{"formula": "Nb2PbRb2O7", "sg": "Imm2, #44", "xc": "r2SCAN shifted to the HSE06 gap", "refractive index na at 589 nm": 2.14, "refractive index for 589 nm light polarised parallel to the b-axis": 2.18, "nc(589 nm)": 2.12}
{"formula": "TaLi2CsSe4", "sg": "Ama2, #40", "xc": "r2SCAN+rVV10 shifted to the HSE06 gap", "refractive index na at 589 nm": 2.24, "refractive index for 589 nm light polarised parallel to the b-axis": 2.25, "nc(589 nm)": 2.29}
{"formula": "CuNaKBr4", "sg": "P-1, #2", "xc": "r2SCAN+rVV10 shifted to the HSE06 gap", "n at 589 nm along the indicatrix axis 25° from the crystallographic c axis": 1.75, "principal refractive index at 589 nm (42° from b)": 1.89, "principal refractive index at 589 nm (axis close to the bc-plane normal)": 2.97}
{"formula": "AuPtF6", "sg": "C2/c, #15", "xc": "r2SCAN shifted to the HSE06 gap", "n(589 nm) at 8° from the a axis": 2.74, "refractive index for 589 nm light polarised parallel to the b-axis": 2.07, "refractive index at 589 nm nearly normal to the ab plane": 2.53}
{"formula": "Cs2RuO4", "sg": "Pnma", "xc": "r2SCAN shifted to the HSE06 gap", "refractive index na at 589 nm": 1.93, "refractive index for 589 nm light polarised parallel to the b-axis": 1.92, "nc(589 nm)": 1.89}
{"formula": "V2MnO5", "sg": "Cmcm, #63", "xc": "r2SCAN+U shifted to the HSE06 gap", "refractive index na at 589 nm": 2.25, "refractive index for 589 nm light polarised parallel to the b-axis": 3.30, "nc(589 nm)": 3.00}
{"formula": "RbPt2O3", "sg": "R-3m", "xc": "r2SCAN shifted to the HSE06 gap", "ordinary refractive index at 589 nm": 2.59, "nc(589 nm)": 2.02}
{"formula": "La2Se3", "sg": "P-3m1, #164", "xc": "r2SCAN+rVV10 shifted to the HSE06 gap", "ordinary refractive index at 589 nm": 2.93, "nc(589 nm)": 2.90}
{"formula": "TaCo2LaBa2O8", "sg": "P2/m, #10", "xc": "r2SCAN+U shifted to the HSE06 gap", "n(589 nm) at 33° from the a axis": 2.21, "refractive index for 589 nm light polarised parallel to the b-axis": 2.23, "n at 589 nm along the indicatrix axis 33° from the crystallographic c axis": 2.24}
{"formula": "Rb3NaAu2Bi2", "sg": "Pm", "xc": "r2SCAN+rVV10 shifted to the HSE06 gap", "n(589 nm) at 24° from the a axis": 2.97, "refractive index for 589 nm light polarised parallel to the b-axis": 4.99, "n at 589 nm along the indicatrix axis 43° from the crystallographic c axis": 5.23}
{"formula": "RhSF", "sg": "P3m1, #156", "xc": "r2SCAN+rVV10 shifted to the HSE06 gap", "ordinary refractive index at 589 nm": 3.41, "nc(589 nm)": 2.39}
{"formula": "WTe2", "sg": "R3m, #160", "xc": "r2SCAN+rVV10 shifted to the HSE06 gap", "ordinary refractive index at 589 nm": 4.75, "nc(589 nm)": 3.73}
{"formula": "KRbH2Br4", "sg": "I422, #97", "xc": "r2SCAN+rVV10 shifted to the HSE06 gap", "ordinary refractive index at 589 nm": 1.82, "nc(589 nm)": 1.64}
{"formula": "Cr3NaS5", "sg": "C2/m, #12", "xc": "r2SCAN shifted to the HSE06 gap", "n(589 nm) at 12° from the a axis": 3.08, "n at 589 nm along the indicatrix axis 22° from the crystallographic c axis": 3.17, "refractive index for 589 nm light polarised parallel to the b-axis": 3.33}
{"formula": "BaTeO4", "sg": "P2_1/c, #14", "xc": "r2SCAN shifted to the HSE06 gap", "n(589 nm) at 20° from the a axis": 1.80, "refractive index for 589 nm light polarised parallel to the b-axis": 1.81, "n at 589 nm along the indicatrix axis 41° from the crystallographic c axis": 1.83}
{"formula": "C10H12N2O7", "sg": "P1, #1", "xc": "r2SCAN+rVV10 shifted to the HSE06 gap", "n(589 nm) at 42° from the a axis": 1.48, "principal refractive index at 589 nm (18° from b)": 1.81, "n at 589 nm along the indicatrix axis 40° from the crystallographic c axis": 1.82}
{"formula": "MgBi2O5", "sg": "P2_1/c, #14", "xc": "r2SCAN shifted to the HSE06 gap", "principal refractive index at 589 nm (axis close to the bc-plane normal)": 2.29, "n at 589 nm along the indicatrix axis 3° from the crystallographic c axis": 2.53, "refractive index for 589 nm light polarised parallel to the b-axis": 2.67}
{"formula": "C20H14OS", "sg": "P2_1/m, #11", "xc": "r2SCAN+rVV10 shifted to the HSE06 gap", "refractive index for 589 nm light polarised parallel to the b-axis": 1.65, "n at 589 nm along the indicatrix axis 6° from the crystallographic c axis": 2.59, "principal refractive index at 589 nm (axis close to the bc-plane normal)": 3.87}
{"formula": "AlAg2BO4", "sg": "I-4, #82", "xc": "r2SCAN shifted to the HSE06 gap", "ordinary refractive index at 589 nm": 2.01, "nc(589 nm)": 1.99}
{"formula": "Na2H2Te", "sg": "C2/c", "xc": "r2SCAN shifted to the HSE06 gap", "n(589 nm) at 34° from the a axis": 2.10, "refractive index for 589 nm light polarised parallel to the b-axis": 2.17, "n at 589 nm along the indicatrix axis 55° from the crystallographic c axis": 2.17}
{"formula": "SnAc2At2", "sg": "R-3m, #166", "xc": "r2SCAN shifted to the HSE06 gap with spin–orbit coupling", "ordinary refractive index at 589 nm": 2.46, "nc(589 nm)": 3.31}
{"formula": "Ta2K3AsS11", "sg": "Cc, #9", "xc": "r2SCAN shifted to the HSE06 gap", "refractive index for 589 nm light polarised parallel to the b-axis": 2.40, "n at 589 nm along the indicatrix axis 46° from the crystallographic c axis": 2.46, "n(589 nm) at 36° from the a axis": 2.69}
{"formula": "RbKCO3", "sg": "C2/c", "xc": "r2SCAN shifted to the HSE06 gap", "n at 589 nm along the indicatrix axis 23° from the crystallographic c axis": 1.48, "refractive index for 589 nm light polarised parallel to the b-axis": 1.60, "n(589 nm) at 16° from the a axis": 1.60}
{"formula": "TaNa3Se3S", "sg": "R3m, #160", "xc": "r2SCAN+rVV10 shifted to the HSE06 gap", "ordinary refractive index at 589 nm": 1.86, "nc(589 nm)": 1.82}